Calculated properties

Calculations on BaPdGe3 (I4mm) (-2% uniaxial strain along [110]) with DFT-PBEsol (remark: without LO-TO splitting) yield an ω_max(Γ) of 209 cm⁻¹.